Computed values

FeNiRh2 in No. 119 by r2SCAN => N(EF) 1.07 per eV per atom